Computed values

| Crystal | System | Theory | Remark | Result |
|---|---|---|---|---|
| a free-standing (100) film of 2 cation layers cut from antipolar orthorhombic (Pbca) ZrO2 | indexed on a 10.1 × 5.3 × 5.1 Å cell, bare | r2SCAN+rVV10 | not checked against measurements | effective coordination number in cation layer 1 (counted from the surface, mean of both faces) 5.3 |
| a free-standing (110) film of 8 cation layers cut from monoclinic (P21/c) Hf0.5Zr0.5O2 | Hf and Zr in alternate planes, with 2 × (O replaced by 2 F) on each face per 38 Å² cell | r2SCAN+rVV10 | not checked against measurements | effective coordination number in cation layer 1 (counted from the face with the higher vacuum level) 5.6; effective coordination number in cation layer 2 (counted from the face with the higher vacuum level) 6.8; effective coordination number in cation layer 3 (counted from the face with the higher vacuum level) 6.8; effective coordination number in cation layer 4 (counted from the face with the higher vacuum level) 6.7; effective coordination number in cation layer 5 (counted from the face with the higher vacuum level) 6.7; effective coordination number in cation layer 6 (counted from the face with the higher vacuum level) 6.8 |
| 4-cation-layer brookite TiO2(210) slab in vacuum | pristine surface, indexed using lattice parameters 9.2, 5.4 and 5.1 Å | r2SCAN+rVV10 | not checked against measurements | effective coordination number in cation layer 1 (counted from the surface, mean of both faces) 5.1; effective coordination number in cation layer 2 (counted from the surface, mean of both faces) 5.8 |
| substrate-free HfO2 film 3 cation layers thick, cut parallel to the (211) plane of the antipolar Pbca crystal | pristine surface, indexed using lattice parameters 10.0, 5.2 and 5.0 Å | r2SCAN+rVV10 | not checked against measurements | effective coordination number in cation layer 1 (counted from the surface, mean of both faces) 5.7; effective coordination number in cation layer 2 (counted from the surface, mean of both faces) 6.8 |